r²SCAN+rVV10 run on neptunium plutonium chloride (NpPuCl5) in No. 11 finished: cell volume per atom = 26 Å³ per atom
DFT-r2SCAN run on La2Ni2SbAs in No. 187 finished: 400–700 nm absorption cross section per volume of a sphere in water in the small-particle limit = 17 μm²/μm³, 700–1350 nm absorption cross section per volume of a sphere in water in the small-particle limit = 5.8 μm²/μm³
DFT-r2SCAN run on KLiWO4·H2O in Pbca finished: E above hull = 0.0 meV atom⁻¹, cohesive energy = 4.93 eV/atom, D_calc = 3.95 g/cm^3, formation energy with SOC = -1.999 eV/atom
r²SCAN+rVV10 run on InSnBr2F in P21/m finished: hole DOS mass mdh = 1.3 mₑ, VB effective density of states at 300 K = 3.7e+19 per cm³, VB1–VB2 splitting = 0.10 eV
DFT-r2SCAN run on lithium silver uranium selenide (Li2AgUSe4) in No. 10 finished: density of states at the Fermi level with spin-orbit coupling = 0.45 per eV per atom
r²SCAN+rVV10 run on C2H3KN4O4 in No. 14 finished: average QTAIM atomic volume of K = 19.6 Å3, average QTAIM atomic volume of C = 6.0 Å3, average QTAIM atomic volume of O = 14.9 Å3, average QTAIM atomic volume of N = 11.8 Å3, average QTAIM atomic volume of H = 3.2 Å3
r²SCAN+rVV10 run on CaIn2Bi3 in C2/c finished: band center ε_6p − EF of occupied Bi states = -2.60 eV
r²SCAN+rVV10 run on Cs2LiInBi2 in Ibam finished: stiffness matrix element C44 = 4.0 GPa, stiffness matrix element C55 = 11.3 GPa, stiffness matrix element C66 = 4.4 GPa
r²SCAN+U run on TlZnCrF6 in P312 finished: Bader partial charge averaged over Tl sites = 0.93 e, Bader partial charge averaged over Zn sites = 1.51 e, Bader partial charge averaged over Cr sites = 2.05 e, Bader partial charge averaged over F sites = -0.75 e
DFT-r2SCAN run on FeNi2 in C2/m finished: free-carrier plasma frequency = 6.13 eV, Fermi velocity vF (rms) = 4.62 ×10⁵ m/s, ρλ = 8.99 ×10⁻¹⁶ Ω m², minimum plasma energy ħω_p = 5.99 eV, Drude plasma energy (maximum over directions) = 6.34 eV, product of bulk resistivity and mean free path (ρ0λ) along the optimal axis = 8.35 ×10⁻¹⁶ Ω m²
r²SCAN+U run on NiGa2O4 (nickel gallate) in No. 8 finished: cell volume per atom = 10 Å³ per atom
DFT-r2SCAN run on sodium lithium technetium oxide (NaLi2TcO4) in No. 121 finished: Vzz at the O nucleus = 6.67 ×10²¹ V/m², O quadrupolar asymmetry parameter ηQ = 0.08, magnitude of CQ(O) = 4.13 MHz, highest nuclear quadrupole resonance frequency of oxygen = 1.24 MHz